First-principles data

According to DFT (PBEsol), the band of the Si-Cl stretch of Cl bonded to Si (the higher in wavenumber of 2 such; one mode per cell) on Si(100)-(2×1), with one Cl on each dimer atom (1.2 nm² cell) has a harm. freq. of 578 cm^-1.
At the DFT (PBEsol) level, the band of the umbrella of CH3 bonded to Si (3 modes per cell) at the reacting site before the step O-SiMe3* + SiH2(NEt2)2 → O-SiH2(NEt2)* + SiMe3(NEt2) (earlier: SiMe3(NMe2) binds at O-H and loses NMe2 as HNMe2) on α-cristobalite SiO2(101) with 4.9 single silanols per nm² (1.6 nm² cell) (remark: such values missed their lab check in r2SCAN+rVV10) shows a harmonic vibrational frequency (intensity-weighted average) of 1216 cm^-1.
At the LAK on r2SCAN geometries level, a Zn atom (bonded to 4 O; 2.45 Å from the defect) at interstitial H (charge -1; as a hydroxyl; nearest metals Zn at 2.2 Å, Zn at 2.5 Å, Zn at 2.6 Å, In at 2.8 Å and In at 2.9 Å) in a-InZnO (In:Zn = 1:2) (remark: such values missed their lab check; a learned potential made the glass; it may ionize in a larger cell; metals trap two of the electrons, and in HSE06 such forms are almost never as stable as charge +1) shows a ⁶⁷Zn C_Q of -23.8 MHz.
At the LAK on r2SCAN+rVV10 geometries level, hexagonal 2H-MoS2 (P63/mmc) with S sites 2.08% occupied by N (7.7×10²⁰ dopants/cm³) (bulk layered host at its undoped r2SCAN+rVV10 lattice constants, regularly spaced neutral dopants, without spin-orbit effects) (remark: the same calculation in HSE06 missed its lab check) shows a hole optical effective mass along c from the rigid bands of the pristine host at equal carrier density of 1.05 m_e and an optical mass for E ⊥ c in the rigid-band model of the undoped crystal at matched hole density of 0.781 m_e.